Computed values

formula & space group & functional & remark & result \\
\hline
Bi$_3$Tl$_3$Se$_2$STe$_3$ & #8 & DFT (PBEsol) & doubtful: the gap is so narrow that the bands may be inverted & electron effective mass 0.09 electron masses \\
Cs$_2$ScLuS$_4$ & #164 & DFT (PBEsol) & - & elastic constant C33 104.5 GPa; elastic constant C44 28.53 GPa; Poisson's ratio (Hill average) 0.247; longitudinal speed of sound in a polycrystal 4.232 km/s; transverse speed of sound in a polycrystal 2.453 km/s; elastic Debye temperature 274.5 K \\